We ran MACE-MPA-0 (machine-learned potential) on YAu2In (space group P63/mmc) and found that its ΔHf is -0.70 eV atom⁻¹.
When Cu5Sn (space group R32) is calculated with HSE, the ΔHf is -0.01 eV atom⁻¹.
When V6CrOs4Ru (space group Imm2, #44) is calculated with r²SCAN, the ΔHf is -0.32 eV atom⁻¹.
We ran LDA on Mo2CoNi (space group I4/mmm, #139) (remark: doubtful: it includes the strain energy of another functional's geometry) and found that its ΔHf is 0.00 eV atom⁻¹.
We ran GGA-PBEsol on La2Rh3Zn (space group P63/mmc) and found that its ΔHf is -0.63 eV atom⁻¹.
We ran PET-OMat-S (machine-learned potential) on Mg2Pd3Sb (space group P-3m1, #164) and found that its ΔHf is -0.64 eV atom⁻¹.
When Y3C2 (space group R-3m, #166) is calculated with HSE (remark: doubtful: it includes the strain energy of another functional's geometry), the ΔHf is -0.40 eV atom⁻¹.
We ran optB88-vdW on ordered In0.25Ga0.75P (space group Pm-3m, #221) and found that its ΔHf is 0.02 eV atom⁻¹.
When La2NiGaSi2 (space group Imm2) is calculated with rMS-RPBEl (remark: doubtful: it includes the strain energy of another functional's geometry), the ΔHf is -0.71 eV atom⁻¹.
When SnPbSb2O4Cl2 (space group Amm2, #38) is calculated with MACE-MPA-0 (machine-learned potential), the ΔHf is -1.43 eV atom⁻¹.
We ran LDA on Y4BiTe3 (space group I4/mmm) (remark: doubtful: it includes the strain energy of another functional's geometry) and found that its ΔHf is -1.34 eV atom⁻¹.
We ran r2SCAN+rVV10 on ordered Ba0.75Ca0.25O (space group Pm-3m, #221) (remark: doubtful: it includes the strain energy of another functional's geometry) and found that its ΔHf is -2.85 eV atom⁻¹.
We ran r2SCAN+D3(BJ) on Zr4N3 (space group I4/mmm) and found that its ΔHf is -1.75 eV atom⁻¹.
We ran GGA-PBEsol on SrIn5 (space group P6/mmm, #191) and found that its ΔHf is -0.26 eV atom⁻¹.
We ran GGA-PBEsol on KSrBr3 (space group R-3, #148) and found that its ΔHf is -2.11 eV atom⁻¹.
When Mn2Cr3AlSe8 (space group R-3m, #166) is calculated with MACE-MPA-0 (machine-learned potential), the ΔHf is -0.59 eV atom⁻¹.
We ran GGA-PBEsol on Zr6NbBi (space group Amm2, #38) and found that its ΔHf is -0.07 eV atom⁻¹.
We ran MACE-MPA-0 (machine-learned potential) on In3P2As (space group Pmn21, #31) and found that its ΔHf is -0.24 eV atom⁻¹.
We ran MACE-MPA-0+D3(BJ) (machine-learned potential) on Ga6Te4SeS (space group Cm, #8) and found that its ΔHf is -0.39 eV atom⁻¹.
When NbPtCu4 (space group F-43m) is calculated with HSE (remark: doubtful: it includes the strain energy of another functional's geometry), the ΔHf is -0.16 eV atom⁻¹.
We ran rSCAN on SrAs2Se2S2 (space group P1, #1) and found that its ΔHf is -0.75 eV atom⁻¹.
We ran GGA-PBEsol on ordered FrZn0.5Cd0.5Sb0.75As0.25 (space group Imm2, #44) and found that its ΔHf is -0.29 eV atom⁻¹.
When SrLaSi4 (space group I-4m2, #119) is calculated with LDA (remark: doubtful: it includes the strain energy of another functional's geometry), the ΔHf is -0.58 eV atom⁻¹.
When L12 Pd3Sn is calculated with r²SCAN, the ΔHf is -0.51 eV atom⁻¹.